ScZnGe (P6₃/mmc) | r²SCAN | Re εr at 633 nm wavelength 5.0 | dielectric loss factor ε″ at 633 nm wavelength 23
Cs₂SBr₄ (I4/mmm) | r2SCAN with spin–orbit coupling | energy separation of the spin-split valence bands 0.00 meV | k-linear spin-splitting coefficient of the valence band 0.00 eV Å | conduction band spin-splitting energy 0.00 meV | conduction-band spin-splitting coefficient α 0.00 eV Å
cubic La₂O₃ | r2SCAN with spin–orbit coupling | energy separation of the spin-split valence bands 0.00 meV | k-linear spin-splitting coefficient of the valence band 0.00 eV Å | conduction band spin-splitting energy 0.00 meV | conduction-band spin-splitting coefficient α 0.00 eV Å
SrCaPd2Sn4 (Amm2) | r²SCAN | unscreened Drude plasma energy 4.58 eV | minimum unscreened plasma energy over polarizations 4.52 eV | lowest plasmon frequency 12.60 eV | solar absorptivity of the opaque material 45 % | light transmittance τv of a 10 nm layer 28 % | width of the hyperbolic region 0.00 eV